crystal; symmetry; theory; electron effective mass [m_e]
(NH4)2MnCl6; I4/m, tetragonal; r²SCAN+U+rVV10; 1.30
Li2B2S7; C2/c; DFT-r2SCAN; 0.87
Ag2PbF6; P-1, triclinic; r²SCAN+rVV10; 2.30
C6H14N8NiO2; P2_1/c, monoclinic; r²SCAN+rVV10; 2.00
RbGaPo2; I4/mcm, tetragonal; r²SCAN+rVV10; 0.27
Cs4BrCl3; Pm-3m; r²SCAN+rVV10; 0.41
Na6AuF12; P-1, triclinic; DFT-r2SCAN; 19.00
CaIr2O6; P-31m, trigonal; DFT-r2SCAN; 3.70
VO2(R); -; r²SCAN+U; 0.91
Na3CuCl6; R-3m; r²SCAN+rVV10; 0.90
C6H5N3O4; P-1, triclinic; r²SCAN+rVV10; 13.00
C13H7F6N5; C2/c, monoclinic; r²SCAN+rVV10; 2.90
BiSnF5; Cm, monoclinic; DFT-r2SCAN; 1.10
Na3VBr6; C2, monoclinic; r²SCAN+U+rVV10; 7.90
MgV(CO3)2; R-3, rhombohedral; r²SCAN+U; 3.90
AgInAl4Te8; C2, monoclinic; r²SCAN+rVV10; 0.26
SmTbO2Br2; P4mm, tetragonal; r²SCAN+rVV10; 0.64
Tl2In3I5; C2/m, monoclinic; r²SCAN+rVV10; 0.30
Cr4OF11; P1, triclinic; r²SCAN+U; 4.60
Rb2PmDySe4; P2/m; r²SCAN+rVV10; 0.55
PbAlAtO6; P312, trigonal; DFT-r2SCAN; 0.47
Rb3Y2PuO6; C2/m, monoclinic; DFT-r2SCAN; 0.75
RbCoBr4; I4_1/amd, tetragonal; r²SCAN+U+rVV10; 18.00
Rb2Na2CeO4; C2/m, monoclinic; DFT-r2SCAN; 43.00